Computed values

With r²SCAN, we obtain for Y5ScIn3 in P-62m, hexagonal a shortest Sc–Sc bond length of 3.01 angstrom, a minimum Y–In interatomic distance of 3.07 angstrom and a shortest Y–Y bond length of 3.21 angstrom.

Calculations on Hf3NbO in Pm-3m, cubic with r²SCAN yield an atomic volume of 18 Å^3/atom.